At the r2SCAN+rVV10 level, non-crystalline Si$_{0.1}$Al$_{0.07}$Te$_{0.83}$O$_{1.97}$ (remark: a learned potential made the glass) shows an amorphous limit of thermal conductivity (Cahill–Pohl) at 300 K of 0.63 W m⁻¹ K⁻¹, a Cahill-Pohl lower limit to the thermal conductivity at high T of 0.66 W m⁻¹ K⁻¹, a longitudinal sound speed c$_L$ of 3.42 km/s and a S-wave velocity of 1.94 km/s.